First-principles data

Compound	Method	Remark	Result
Ta$_{0.55}$Al$_{0.45}$O$_{2.05}$ glass	r2SCAN with HSE06's shift	a learned potential made the glass	calculated Tauc gap energy E$_T$ 4.96 eV; n(633 nm) 1.917
silicon yttrium calcium strontium oxynitride glass (Y/(Si+Y+Ca+Sr) = 0.34, Ca/(Si+Y+Ca+Sr) = 0.07, Sr/(Si+Y+Ca+Sr) = 0.06, N/(N+O) = 0.17)	DFT (r2SCAN)	a learned potential made the glass	low-frequency dielectric constant 10.8
amorphous In81W13Al6 oxide	DFT (r2SCAN)	a learned potential made the glass	low-frequency dielectric constant 16.7
Hf$_{0.92}$Sc$_{0.08}$O$_{1.96}$ glass	DFT (r2SCAN)	a learned potential made the glass	low-frequency dielectric constant 20.9